formula; symmetry; case; method; average screening contribution to the Pt 4f7/2 shift [eV]
CuLa3Pt2; Cmcm; element: Pt; r2SCAN; 0.70